Computed values

Crystal; System; Method; Saddle-point distance R(W···O) of the bond formed in the reaction [Å]; Saddle-point distance R(F···Si) of the bond formed in the reaction [Å]; Saddle-point distance R(W···F) of the bond broken in the reaction [Å]; Saddle-point distance R(O···Si) of the bond broken in the reaction [Å]
SiO2(0001) (α-quartz, bare, siloxane termination); reaction WF6 → WF5* + F* (dissociative adsorption), periodic cell with a 1.44 nm² cross section; r2SCAN+rVV10; 1.95; 1.62; 2.71; 2.33